r2SCAN+rVV10 gives the band of the torsion of OH bonded to Si (the 3rd highest in wavenumber of 3 such; one mode per cell) at the reacting site after the step O-Mo(NMe2)3* → O-MoH(NMe2)2* + MeN=CH2 (earlier: Mo(NMe2)4 binds at O-H and loses NMe2 as HNMe2) on α-cristobalite SiO2(101) with 4.9 single silanols per nm² (1.6 nm² cell) (remark: the product may have lower forms) a contribution of the assigned motion to the band of 80 %.